First-principles data

At the r²SCAN+rVV10 level, an unsupported 6-cation-layer (100) slab cleaved from ferroelectric o-Hf0.5Zr0.5O2 (Pca21) (polar axis c, Hf and Zr in alternate planes, 1×2 cell, bare, doped with 1 Ce for Hf per 51 Å² cell, dopants in the middle layers) (remark: not checked against measurements) shows a site-averaged cerium effective coordination number of 6.7, a mean Ce bond distance of 2.261 Å, an average q_Bader(Ce) of 2.39 e and a mean bond-vector change far from the dopant atoms of 0.02 Å.